{"compound": "Cs3 F5 O1 Ru1", "space_group": "I4mm", "method": "r2SCAN", "formation energy [eV per atom]": -2.48}
{"compound": "Cu2 In1 Ru1 Y4", "space_group": "R-3m", "method": "r2SCAN", "formation energy [eV per atom]": -0.37}
{"compound": "Fe5Sn", "space_group": "C2/m", "method": "r2SCAN", "formation energy [eV per atom]": 0.04}
{"compound": "F8 Mg2 Ni1 Sr1", "space_group": "Cmmm", "method": "r2SCAN+U", "formation energy [eV per atom]": -3.47}
{"compound": "Ag4 In1 Zn2", "space_group": "P1", "method": "r2SCAN", "formation energy [eV per atom]": -0.02}
{"compound": "La2Fe17C2", "space_group": "C2/m", "method": "r2SCAN", "formation energy [eV per atom]": 0.04}
{"compound": "CuGa2", "space_group": "Fm-3m", "method": "r2SCAN", "formation energy [eV per atom]": -0.10}
{"compound": "Ag1 Mg6 Pt1", "space_group": "R-3m", "method": "r2SCAN", "formation energy [eV per atom]": -0.30}
{"compound": "Co2 La1 Sb2", "space_group": "I4/mmm", "method": "r2SCAN", "formation energy [eV per atom]": -0.49}
{"compound": "Rh3 Si7 Y1", "space_group": "R-3c", "method": "r2SCAN", "formation energy [eV per atom]": -0.70}
{"compound": "Ag5 Se4 Y1", "space_group": "Immm", "method": "r2SCAN", "formation energy [eV per atom]": -0.59}
{"compound": "TaSe2", "space_group": "C2/m", "method": "r2SCAN+rVV10", "formation energy [eV per atom]": -0.92}
{"compound": "Ag2 Cu1 In1 Se4", "space_group": "I-42m", "method": "r2SCAN", "formation energy [eV per atom]": -0.25}
{"compound": "Ag2 Ga3 Mg2", "space_group": "C2/m", "method": "r2SCAN", "formation energy [eV per atom]": -0.08}
{"compound": "As2 Cs1 K3 O5", "space_group": "Cm", "method": "r2SCAN", "formation energy [eV per atom]": -1.70}
{"compound": "Sc2IrGa6", "space_group": "Cmmm", "method": "r2SCAN", "formation energy [eV per atom]": -0.56}
{"compound": "Chevrel-phase MnMo6Se8", "method": "r2SCAN", "formation energy [eV per atom]": -0.61}
{"compound": "Co2 La1 Y2", "space_group": "C2/c", "method": "r2SCAN", "formation energy [eV per atom]": 0.02}
{"compound": "Al3 Mg1 Ni4", "space_group": "R-3m", "method": "r2SCAN", "formation energy [eV per atom]": -0.54}
{"compound": "Pr1 Rb3 Sm2 Te6", "space_group": "C2/m", "method": "r2SCAN+rVV10", "formation energy [eV per atom]": -1.67}
{"compound": "Cl8 H2 K1 Pt1", "space_group": "P-1", "method": "r2SCAN+rVV10", "formation energy [eV per atom]": -0.86}
{"compound": "Ga8 In1 Mg2", "space_group": "P4/mmm", "method": "r2SCAN", "formation energy [eV per atom]": 0.01}
{"compound": "Al1 Cu1 S4 Zr1", "space_group": "Imma", "method": "r2SCAN", "formation energy [eV per atom]": -1.28}
{"compound": "Cs3 Ge1 S3", "space_group": "C2/m", "method": "r2SCAN+rVV10", "formation energy [eV per atom]": -1.26}